Calculated properties

crystal	case	method	remark	absolute difference in E$_{vac}$ between the top and bottom surfaces [eV]
a free-standing (010) film of 6 cation layers cut from polar orthorhombic (Pca21) Hf0.5Zr0.5O2	polar axis c, Hf and Zr in alternate planes, with 2 × (O replaced by NH) on each face per 27 Å² cell	r2SCAN+rVV10	not checked against measurements; sensitive to the arrangement of H	0.02